Computed values

1. C₁₂H₈N₂O₄ [P1̄]: r²SCAN+D3(BJ) mean electron mass 0.97 m_e
2. Na₂LiWO₃F₃ [R3]: HSE06 hybrid DFT mean electron mass 2.82 m_e
3. XeC₂O₄F₂ [C2/m]: v2-sregTM mean electron mass 2.35 m_e
4. wurtzite MgTe [P63mc], -4.5% uniaxial strain along [11-20], other dimensions held: MS0 mean electron mass 0.20 m_e
5. ZrS2 [P63mc], +0.5% biaxial strain in the (0001) plane: SCAN+rVV10 mean electron mass 0.74 m_e
6. Ge₂PbCl₇F [Cm]: rev-vdW-DF2 mean electron mass 1.26 m_e
7. ZnGaAlS₄ [I4̄], -2.4% isotropic strain within the (001) plane: GGA-PBEsol mean electron mass 0.26 m_e
8. C₄H₅F₃O₃ [P1̄], under 6 GPa pressure: r²SCAN+D3(BJ) (remark: doubtful) mean electron mass 4.36 m_e
9. Pb5CdSeTe5 [P3m1]: HSE06 hybrid DFT mean electron mass 0.15 m_e
10. orthorhombic MgSiN₂ [Pna2₁], [001] axis strained uniaxially by +1.6%: GGA-PBEsol mean electron mass 0.35 m_e
11. Ca₃Sc₃Sn₂TaO₁₄ [P321]: GGA-PBEsol mean electron mass 0.55 m_e
12. Al₄CO₄ [Cmc2₁]: GGA-PBEsol mean electron mass 0.38 m_e